formula; space group; system; functional; result
PbHfS3; R3c; -2.4% biaxial strain in the (0001) plane, other dimensions held; GLLB-SC; directional harmonic mean hole mass ⟨1/m_h*⟩⁻¹ 0.694 m₀
CoPt4Ni3Si4; Pm; -; r²SCAN; "cell length a 5.880 Å; length of lattice vector b 3.677 Å; c-axis lattice parameter 7.028 Å; ρ 12.33 g/cm^3; avg. NN distance r_NN 2.306 Å; ∠(a, c) of the conventional cell 91.97 °"
Al5Ni3Ti; Imm2; -; PBEsol; volume per atom 15.1 A^3/atom
BaFeO6Pt; P-31c; spins ferromagnetic; rSCAN; "density of states within about 0.4 eV of the Fermi energy 0.421 states/eV per atom; spin polarization P close to the Fermi level 45.54 %; highest spin magnetic moment among all atomic sites 2.364 Bohr magnetons"
NaCoCl3; Cmc21; -; PBEsol; net magnetization 0.60 Bohr magnetons per atom
NiAs-type CrS; P63/mmc; on the lattice of NbS; r²SCAN; net magnetization 1.94 Bohr magnetons per atom
ILiO2Sr2; R-3m; -; PBEsol; calculated electronic band gap 2.23 eV
MgPbSe4Zn2; I-42m; -; HSE06; m_e* 0.31 m₀